First-principles data

r²SCAN gives YZr2Zn (Immm) a reflectivity for light of wavelength 450 nm of 57 %, a reflectivity for light of wavelength 550 nm of 54 %, a reflectivity for light of wavelength 633 nm of 56 % and a reflectivity for light of wavelength 650 nm of 56 %. r²SCAN predicts that Ni2IrSb (No. 123) has an unscreened plasma energy of the conduction electrons of 3.72 eV, a lowest unscreened intraband plasma energy over electric-field directions of 2.73 eV, a ħω of the lowest plasmon of 17.92 eV, an absorptance averaged over the solar spectrum in the opaque limit of 40 %, a luminous transmittance of a 10 nm thick film of 14 % and an energy width ΔE of the hyperbolic window of 0.00 eV.